Calculated properties

| compound | case | method | remark | d33 [pm/V] | d31 [pm/V] | d15 [pm/V] | effective thin-film piezoelectric constant d33,f, clamped in plane, along c [pm/V] |
|---|---|---|---|---|---|---|---|
| Sc-doped wurtzite GaN with Sc on 16.7% of cation sites, filling adjacent (0001) planes one after another | no external stress, supercell composition Ga40Sc8N48, one polar domain | DFT-HSE06 | the same calculation in r2SCAN+rVV10 missed its lab check | 3.6 | -1.7 | -4.2 | 2.49 |
| w-Al0.75Sc0.25N:In with In at 8.33% of cation sites | stress-free, Al32Sc12In4N48 SQS supercell, one configuration, monodomain | DFT-r2SCAN | the same calculation in r2SCAN+rVV10 missed its lab check | 12.7 | -4.9 | -3.0 | 7.92 |